formula; space group; case; experiment; method; remark; result
Pb5SnS6; P4/mmm; -; -; GGA-PBEsol; -; calculated band gap 0.0 eV
dimanganese boride; I4/mcm; -; Mn2B (phase not stated): band gap 0 eV (a metal, no gap); PBEsol+SOC; -; calculated band gap 0.0 eV
Ca₂CdZnS₄; Pmm2; -; -; SOGGA; -; volume 26 Å³ per atom
Mo₂Ni₃Pt₃; R-3m; 1 + 1 superlattice; -; HSE; -; calculated band gap 0.0 eV
Co₃Ni₃Cu₂; Pmm2; 1 + 1 superlattice; -; MACE-MPA-0 (machine-learned potential); -; "shear modulus (Hill average) 81.90 GPa; Young's modulus (Hill average) 213.9 GPa; Poisson's ratio (Hill average) 0.306; longitudinal speed of sound in a polycrystal 5.726 km/s; transverse speed of sound in a polycrystal 3.028 km/s; elastic Debye temperature 451.0 K"
KGdSeS; P2/m; -; -; GGA-PBEsol; -; net moment 1.8 μB per atom
4H-tin(IV) selenide; -; -; -; HSE06+D3; -; hole mass (harmonic mean over directions) 0.445 m_e
Sc₂AuCd; P4/mmm; -; -; HSE; -; calculated band gap 0.0 eV
Ta₅VPdAu; Pmm2; 3 + 3 superlattice; -; GGA-PBEsol; -; "density of states within about 0.4 eV of the Fermi level 1.053 states/eV per atom; spin polarisation near the Fermi level 7.34 %; largest spin moment on one atom 0.814 μB"
B2 cobalt aluminide; -; -; -; GGA-PBEsol; doubtful: the average over energy may be far from the value at the Fermi level itself, and can even change the other way; density of states within about 0.4 eV of the Fermi level 0.508 states/eV per atom
Ca2AgN; Cmcm; -; -; LDA (VWN); -; calculated band gap 0.0 eV
Mo₆AlPt; P-4m2; 2 + 2 superlattice; -; r²SCAN; -; energy of formation -0.2 eV per atom
chalcopyrite copper indium diselenide; -; -; band gap 1.02 eV (chalcopyrite, 300 K); N12; -; calculated band gap 0.0 eV
FeCoNi2; P4/mmm; -; -; HSE12s; -; calculated band gap 0.0 eV
Pt3PdCoNiSi3Ge3; Pm; 1 + 1 superlattice; -; GGA-PBEsol; -; volume 14 Å³ per atom
Sr3Ca3Zn2; Pmmm; 1 + 1 superlattice; -; DFT-LDA; -; density of states within about 0.4 eV of the Fermi level 0.887 states/eV per atom
Sr₄Hg₃Ga; Pmm2; -; -; PET-OMat-S (machine-learned potential); -; volume 34 Å³ per atom
Pt5Pb; Cmmm; -; -; optB86b-vdW; -; density of states within about 0.4 eV of the Fermi level 0.864 states/eV per atom
CsRbCd₂SbBi; Pmm2; 1 + 1 superlattice; -; PET-OMat-S (machine-learned potential); -; volume 38 Å³ per atom
HfTiV₆; P2₁/m; 2 + 2 superlattice; -; r²SCAN; -; density of states within about 0.4 eV of the Fermi level 1.492 states/eV per atom
CaTlSCl; -; sheet, two layers, parallel, Tl over Ca; -; DFT-LDA; doubtful; ionization potential 7.1 eV
FeNiCo₆Al₄; Pmmm; 1 + 1 superlattice; -; GGA-PBEsol; -; energy of formation -0.4 eV per atom
TaVPd; P4mm; 1 + 1 superlattice; -; r²SCAN; -; "reflectance at 589 nm 57.64 %; extinction coefficient at 589 nm 3.572; refractive index at 193 nm 1.289; extinction coefficient at 193 nm 2.490"
MnFe₂Ge; P4/mmm; -; -; r²SCAN; -; energy of formation -0.1 eV per atom